Computed values

rearranged form of amorphous InGaZnO4 with OH, recoil ejection of Ga(OH) from the surface, Ga(OH) launched as a whole with 16.61 eV along the outward normal, its Ga having 3 bonds to surface O and lying 2.48 Å below the outermost atom, 1.16 nm² surface cell, T = 0 K, single trajectory by r2SCAN molecular dynamics (remark: may be off, as the trajectory didn't conserve energy well; a learned potential made the glass) => change in Ga(OH) height from 0 to 8.73 fs 0.520 Å, change in Ga(OH) height from 0 to 17.73 fs 1.03 Å, change in Ga(OH) height from 0 to 28.23 fs 1.56 Å, change in Ga(OH) height from 0 to 38.73 fs 2.03 Å, change in Ga(OH) height from 0 to 52.23 fs 2.55 Å, change in Ga(OH) height from 0 to 65.73 fs 3.01 Å
SiO2 (amorphous, 4.1 surface OH per nm²), N atom (in a molecule with no bond to the surface; bonded to 2 C and Si; accepting an H bond from O) of intact adsorbed SiMe3(NMe2), adsorption density 0.69 nm⁻² by r2SCAN ΔSCF on r2SCAN+rVV10 geometries (remark: not checked against measurements; one small patch, and a learned potential made the glass; the surface is metastable, as it has a lower form) => N 1s core-level shift relative to N bonded to 2 C and one Si in gas-phase SiMe3(NMe2) 0.77 eV, N 1s core-level shift in the initial-state approximation, referenced to N bonded to 2 C and Si in gaseous Me3SiNMe2 1.50 eV, relaxation contribution to the N 1s XPS chemical shift (referenced to N with 2 C and one Si as bonded neighbors in TMSDMA vapor) -0.73 eV